{"compound": "tetragonal HfZrON2", "space_group": "I4mm", "system": "p-type conduction", "method": "HSE06 with spin–orbit coupling", "Seebeck coefficient at 300 K (doping 1e+18 per cm³) [μV/K]": 679, "Seebeck coefficient at 300 K (doping 1e+19 per cm³) [μV/K]": 481, "Seebeck coefficient at 300 K (doping 1e+20 per cm³) [μV/K]": 282, "Seebeck coefficient at 300 K (doping 1e+21 per cm³) [μV/K]": 93}